Calculated properties

According to HSE06, the (110) surface of tetragonal zinc oxide (ZnO) (space group I4cm) (thickness t = 9.0 Å) has a computed minimum direct energy gap of 2.983 eV. Experimentally, bulk ZnO (P63mc) has a band gap of 3.2 eV (300 K).